Crystal, Symmetry, Theory, Transverse speed of sound in a polycrystal [km/s], Elastic Debye temperature [K]
TaV2Nb3C6, C2/m, PET-OMAD-S (machine-learned potential), 4.286, 651.9
Sn2Sc2Te5, Cm, DFT-PBE, 1.971, 204.6
W4NbMoC6, Cm, SevenNet-l3i5 (machine-learned potential), 3.631, 547.4
ordered Mg0.25Cd0.75Cu2, P-4m2, MACE-MPA-0 (machine-learned potential), 2.093, 284.1
Ca3SiGe5, R3, PET-OMat-S (machine-learned potential), 2.889, 333.7
K2Mg2SbAs, Imma, SevenNet-l3i5 (machine-learned potential), 2.018, 214.3
In2AlGaS6, R3, PET-OMat-S+D3(BJ) (machine-learned potential), 2.505, 310.6
Zn4SiGe3N8, P1, MACE-MPA-0 (machine-learned potential), 4.181, 612.7
PdPtSn8, C222, PET-OMAD-S (machine-learned potential), 1.542, 180.5
Ta2WNb2MoC3N3, Cm, PET-OMat-S (machine-learned potential), 3.731, 561.2
ordered Al0.5In0.5N, P-4m2, DFT-PBE, 3.824, 538.2
K4AgAuP2, C2/m, PET-MAD-S 1.6+D3(BJ) (machine-learned potential), 1.824, 202.2
InAlGa3N5, P2/m, MACE-MPA-0+D3(BJ) (machine-learned potential), 4.049, 626.0
Li2SnGeN2O2, Pc, MACE-MPA-0 (machine-learned potential), 3.195, 454.5
SnSi5C6, P31m, DFT-PBE, 6.295, 918.2
ordered In0.75Ga0.25P, P-43m, DFT-PBE, 2.790, 316.2
In4P3N, P-43m, DFT-PBE, 2.551, 296.0
TaSi3C4, P-43m, MACE-MPA-0 (machine-learned potential), 3.765, 554.0
Sc2AlIn2GaN6, C2, SevenNet-l3i5 (machine-learned potential), 3.633, 535.8
CdHgBeZnS4, Cm, PET-OMat-S+D3(BJ) (machine-learned potential), 2.086, 254.2
CsKSe3, Cmc2_1, PET-MAD-S 1.6 (machine-learned potential), 1.523, 154.0
ordered GaAs0.25P0.75, P-43m, PBE+D3, 3.389, 402.2
HfSnGeSiO8, P-1, MACE-MPA-0 (machine-learned potential), 4.111, 618.9
Sc3InO6, R3, MACE-MPA-0 (machine-learned potential), 4.048, 582.9